Task: estimate the AK13 result for C8H5NiS5 [P21, No. 4] (at 3 GPa).
Answer: magnetic moment per atom 0.1 Bohr magnetons per atom

Q: What does PBEsol give for Fe2Co2In [R-3m]?
A: The bulk modulus B0 is 176 GPa.

Task: estimate the TASK result for CaMg2S3 [C2/m, No. 12] (remark: doubtful).
Answer: electron effective mass 0.44 m0

Task: estimate the r²SCAN+rVV10 result for Ge3S2Te4 [P3m1, No. 156] (+0.5% biaxial strain in the (0001) plane).
Answer: out-of-plane strain normal to (0001) -0.417 %

Q: What does SCAN give for tantalum arsenide [Fm-3m, No. 225]?
A: The average DOS within approximately ±0.2 eV of the Fermi level is 0.755 states/eV per atom and the average Fermi velocity is 6.522 10⁵ m/s.

Q: What does mBEEF give for Sr2MgH6 [P-3m1, No. 164] (+2% uniaxial strain along [11-20]) (remark: doubtful)?
A: The electron effective mass is 0.45 m0.

Q: What does vdW-DF-C09 give for ordered Ba0.5Ca0.5HfO3 [Amm2, No. 38] (remark: doubtful: it includes the strain energy of another functional's geometry)?
A: The ΔHf is -3.7 eV per atom.

Task: estimate the r2SCAN result for Eu2SnSeTe2 [Immm, No. 71].
Answer: magnetic moment per atom 2.3 Bohr magnetons per atom

Task: estimate the SCAN+rVV10 result for Cr2Ru3Rh3Hg4 [Pmmm, No. 47] (remark: doubtful: it includes the strain energy of another functional's geometry).
Answer: ΔHf 0.3 eV per atom

Task: estimate the HSE06 result for Li2BeSiTe4 [P1, No. 1] (+3% biaxial strain in the (001) plane).
Answer: calculated Eg 1.3 eV

Q: What does PBEsol give for CoNi4Fe3 [I4/mmm] (remark: doubtful)?
A: The crystallographic density Dx is 8.960 g/cm^3, the mean distance to the closest neighbouring atom is 2.457 Å, the lattice parameter a is 3.475 Å, the c-axis length is 14.16 Å and the mean distance d_avg of the 12 nearest atoms from the Ni site is 2.473 Å.

Q: What does PET-OMAD-S+D3(BJ) (machine-learned potential) give for Ti4IrRh3As4 [P-43m, No. 215]?
A: The bulk modulus B0 is 172 GPa.

Q: What does LAK give for RhPdIn2 [P4/mmm, No. 123] (started as P4/mmm (form 1))?
A: The average DOS within approximately ±0.4 eV of the Fermi level is 0.402 states/eV per atom.

Task: estimate the TM result for SnP2 [Pa-3, No. 205].
Answer: ΔHf -0.1 eV per atom

Task: estimate the MACE-MPA-0 (machine-learned potential) result for ordered Ga0.2Al0.8As0.8Sb0.2 [Imm2, No. 44] (-1.5% biaxial strain in the (001) plane).
Answer: E(ε) − E(0) 2.992 meV/atom and mean biaxial stress (tension positive) -1.354 GPa

Task: estimate the rMS-RPBEl result for Ba2Nb5O9 [P4/mmm, No. 123] (+2% biaxial strain in the (001) plane).
Answer: calculated Eg 0.0 eV

Q: What does r2SCAN give for CuIn2Bi [R3m, No. 160] (at 1.5 GPa)?
A: The lattice parameter a is 4.349 Å, the c-axis length is 17.65 Å, the crystallographic density Dx is 8.653 g/cm^3, the mean distance to the closest neighbouring atom is 2.725 Å, the shortest Bi–neighbor distance in the first coordination shell is 2.792 Å and the maximum first-shell Bi–neighbour separation r_max is 3.188 Å.

Q: What does PET-OMAD-S+D3(BJ) (machine-learned potential) give for ordered TiSnS3.5Se0.5 [P3m1, No. 156]?
A: The bulk modulus B0 is 49 GPa.

Q: What does HSE06+D3 give for C28H24N2O4S4 [P-1, No. 2]?
A: The calculated Eg is 1.9 eV.

Task: estimate the rev-vdW-DF2 result for TaTi7N4 [P3m1, No. 156] (remark: doubtful: it includes the strain energy of another functional's geometry).
Answer: ΔHf -1.4 eV per atom

Task: estimate the PBEsol result for Nb2MnFeIr2Al2 [P-4m2].
Answer: magnetic moment per atom 0.1 Bohr magnetons per atom

Q: What does PET-OMat-S (machine-learned potential) give for BaSrCdLaTe4 [P2/m, No. 10]?
A: The bulk modulus B0 is 31 GPa.

Q: What does r2SCAN give for bcc molybdenum (-1.5% biaxial strain in the (111) plane)?
A: The lattice parameter a is 3.139 Å, the crystallographic density Dx is 10.31 g/cm^3, the mean distance to the closest neighbouring atom is 2.699 Å, the shortest Mo–neighbor distance in the first coordination shell is 2.699 Å, the maximum first-shell Mo–neighbour separation r_max is 2.774 Å and the out-of-plane strain normal to (111) is 1.584 %.
Experiment gives unstrained Mo (Im-3m) a = 3.15 Å. Experiment gives unstrained Mo (bc cubic, Im-3m) a density of 10.2 g/cm³ (293 K).

Task: estimate the PBEsol result for MnP-type iridium monosilicide [Pnma, No. 62].
Answer: average DOS within approximately ±0.2 eV of the Fermi level 0.425 states/eV per atom